Simulation summary

When Pd₄AuY (F-43m, #216) is calculated with r2SCAN, the formation energy is -0.6 eV/atom.
We ran PBEsol on CoCu₂Se₃ (Pmmn, #59) and found that its formation energy is -0.1 eV/atom.
When Co₂Fe₅Mn (Pmmm, #47) is calculated with MACE-MPA-0 (machine-learned potential), the formation energy is 0.0 eV/atom.
When Li4ZrS4 (I-42m) is calculated with HSE06, the formation energy is -1.5 eV/atom.